Ca2Ni3 in Cmce, orthorhombic
functional: r²SCAN
magnetization M: 0.00 Bohr magnetons per atom

Mo16Ni31Ir in Fmm2, orthorhombic
functional: PBEsol
magnetization M: 0.00 Bohr magnetons per atom

Cs2WO4 in Pnma, orthorhombic
functional: r2SCAN+rVV10
magnetization M: 0.00 Bohr magnetons per atom

ordered Ba0.25Sr0.75TiO3 in P4/mmm, tetragonal
functional: r2SCAN+U
magnetization M: 0.00 Bohr magnetons per atom

K2GeTe4 in P2_1/c, monoclinic
functional: r2SCAN+rVV10
magnetization M: 0.00 Bohr magnetons per atom

KAu6In4 in P-6, hexagonal
functional: r2SCAN+rVV10
magnetization M: 0.00 Bohr magnetons per atom

LaMg6Ag4 in P-6m2, hexagonal
functional: r²SCAN
magnetization M: 0.00 Bohr magnetons per atom

Na2SrSnSe4 in I-42m
functional: HSE06+D3
magnetization M: 0.00 Bohr magnetons per atom

DyCuBi2 in P4/nmm, tetragonal
functional: r²SCAN
remark: 4f moments left out
magnetization M: 0.00 Bohr magnetons per atom

Li2NiSiO4 in Pmn2_1, orthorhombic
functional: r²SCAN
magnetization M: 0.00 Bohr magnetons per atom

Sc3Os2Tl in P-3m1, trigonal
functional: r²SCAN
magnetization M: 0.00 Bohr magnetons per atom

TaCuAl2 in P4/mmm, tetragonal
functional: r²SCAN
magnetization M: 0.00 Bohr magnetons per atom

CuCdIn in Fmmm, orthorhombic
functional: r²SCAN
magnetization M: 0.00 Bohr magnetons per atom

Ba3Ti3O6(BO3)2 in P-62m, hexagonal
functional: r²SCAN
magnetization M: 0.00 Bohr magnetons per atom

LaMnSi in P4/nmm, tetragonal
functional: PBEsol
magnetization M: 0.59 Bohr magnetons per atom
measured: saturation moment per atom = 0.08 μB (PbFCl type)

Hf3CuGa3 in C2/m, monoclinic
functional: r2SCAN+rVV10
magnetization M: 0.00 Bohr magnetons per atom

FeNi5Al2 in P4/mmm
functional: r²SCAN
magnetization M: 0.51 Bohr magnetons per atom

Al2BiP in I-42d
functional: HSE06
magnetization M: 0.00 Bohr magnetons per atom

FeCo4Al in C2/m, monoclinic
functional: r²SCAN
magnetization M: 1.61 Bohr magnetons per atom

CuInSnSe4 in I-4, tetragonal
functional: HSE06
magnetization M: 0.00 Bohr magnetons per atom

ordered Cu2Mg0.125Hg0.875GeS4 in Cm, monoclinic
functional: r2SCANh
magnetization M: 0.00 Bohr magnetons per atom

Hf5NbC5 in C2/m, monoclinic
functional: r²SCAN
magnetization M: 0.00 Bohr magnetons per atom

Ag4Ta7(AsF6)F42 in P1
functional: r2SCAN+D4
remark: the magnetic order is undecided
magnetization M: 0.07 Bohr magnetons per atom

TmAl3(BO3)4 in R32, rhombohedral
functional: r2SCAN+rVV10
remark: 4f moments left out
magnetization M: 0.00 Bohr magnetons per atom